First-principles data

According to DFT-r2SCAN, tetragonal B5H9 (I4mm, no. 107) has a r2SCAN gap without the coupling of 5.92 eV.
According to DFT-r2SCAN, KNaLa2Br8 (P2/m) has a r2SCAN gap without the coupling of 4.03 eV.
At the DFT-r2SCAN level, triclinic Lu2Ge2O7 (P-1, no. 2) shows a r2SCAN gap without the coupling of 4.15 eV.
According to DFT-r2SCAN, Y2Au5F21 (P2/c) has a r2SCAN gap without the coupling of 2.47 eV.
At the DFT-r2SCAN level, rhombohedral TlI3 (R-3m, no. 166) shows a r2SCAN gap without the coupling of 0.95 eV.
According to DFT-r2SCAN, cubic LiHfNiGa (F-43m, no. 216) has a r2SCAN gap without the coupling of 0.96 eV.
At the DFT-r2SCAN level, tetragonal PbZr3O8 (I-42m, no. 121) shows a r2SCAN gap without the coupling of 2.67 eV.
According to DFT-r2SCAN, monoclinic Au2SbS2 (C2/m, no. 12) has a r2SCAN gap without the coupling of 0.80 eV.
At the DFT-r2SCAN level, trigonal BeS (P-3m1, no. 164) shows a r2SCAN gap without the coupling of 4.03 eV. When BeS (F-43m) is measured, the band gap is 5.5 eV.
At the DFT-r2SCAN level, triclinic C17H13N3O2S (P-1, no. 2) shows a r2SCAN gap without the coupling of 2.54 eV.
At the DFT-r2SCAN level, orthorhombic Ba3(Te2O5)(TeO3)Br2 (Pnma, no. 62) shows a r2SCAN gap without the coupling of 3.78 eV.
According to DFT-r2SCAN, orthorhombic K3B5O8(OH)2 (Fdd2, no. 43) has a r2SCAN gap without the coupling of 5.54 eV.
At the DFT-r2SCAN level, Ag2AlAsS4 (P1) shows a r2SCAN gap without the coupling of 1.77 eV.
At the DFT-r2SCAN level, orthorhombic Li2PoO3 (Cmme, no. 67) shows a r2SCAN gap without the coupling of 3.07 eV.
At the DFT-r2SCAN level, monoclinic RbK3Sb2O5 (Cm, no. 8) shows a r2SCAN gap without the coupling of 3.45 eV.
According to DFT-r2SCAN, triclinic C24H32Br2N4O6 (P-1, no. 2) has a r2SCAN gap without the coupling of 3.42 eV.
According to DFT-r2SCAN, rhombohedral K8H3Cl4F (R-3m, no. 166) has a r2SCAN gap without the coupling of 4.59 eV.
According to DFT-r2SCAN, Ca2BiInO6 (R-3) has a r2SCAN gap without the coupling of 1.72 eV.
At the DFT-r2SCAN level, NaTiVO5 (C2/c) shows a r2SCAN gap without the coupling of 2.70 eV.
According to DFT-r2SCAN, orthorhombic RbNaY2F8 (Pmmm, no. 47) has a r2SCAN gap without the coupling of 7.19 eV.
At the DFT-r2SCAN level, monoclinic Tl3SCl (C2/m, no. 12) shows a r2SCAN gap without the coupling of 0.41 eV.
At the DFT-r2SCAN level, triclinic C23H32N4 (P1, no. 1) shows a r2SCAN gap without the coupling of 2.45 eV.
According to DFT-r2SCAN, trigonal RaGaAlO4 (P321, no. 150) has a r2SCAN gap without the coupling of 3.86 eV.
At the DFT-r2SCAN level, monoclinic SrCa2MgBr8 (P2/m, no. 10) shows a r2SCAN gap without the coupling of 4.80 eV.
According to DFT-r2SCAN, rhombohedral KRaYB6O12 (R3, no. 146) has a r2SCAN gap without the coupling of 5.76 eV.
According to DFT-r2SCAN, rhombohedral BiScO3 (R3c, no. 161) has a r2SCAN gap without the coupling of 3.60 eV.
According to DFT-r2SCAN, KGeON (Pca21) has a r2SCAN gap without the coupling of 3.48 eV.
At the DFT-r2SCAN level, K2NaInI4 (P2/m) shows a r2SCAN gap without the coupling of 3.06 eV.
According to DFT-r2SCAN, triclinic C28H22N4 (P-1, no. 2) has a r2SCAN gap without the coupling of 2.02 eV.
According to DFT-r2SCAN, orthorhombic Sr5Si2P6 (Pbam, no. 55) has a r2SCAN gap without the coupling of 0.51 eV.
According to DFT-r2SCAN, monoclinic Ce(TeO3)2 (P21/c, no. 14) has a r2SCAN gap without the coupling of 1.58 eV.
At the DFT-r2SCAN level, zavaritskite (BiOF) shows a r2SCAN gap without the coupling of 3.07 eV. Experiment gives BiOF (P4/nmm) a band gap of 3.64 eV.